Simulation summary

crystal	case	method	remark	¹⁷O quadrupole coupling constant (C_Q) [MHz]	asymmetry parameter η of the electric field gradient tensor
amorphous InGaZnO4 (cooled at 270 K/ps)	O atom (bonded to 2 Ga and 1 Zn; 3.11 Å from the defect) at an O vacancy holding one H (charge +1; as H on metal; the missing O was bonded to 2 In and 2 Zn; nearest metals Zn at 1.8 Å, Zn at 1.8 Å, In at 2.6 Å, In at 2.7 Å and Ga at 2.8 Å)	r2SCAN	such values missed their lab check; a learned potential made the glass	4.44	0.72